Calculated properties

1. monoclinic ZnGaInO<sub>4</sub> (space group P2/m, monoclinic), nearest-neighbor V<sub>O</sub>–N<sub>O</sub> pair, Cs-symmetry configuration with q = +1, row-wise Ga–Zn order: HSE06 at r²SCAN's lattice mean distance from N to 2 Ga neighbours (for the defect's N) 1.873 Å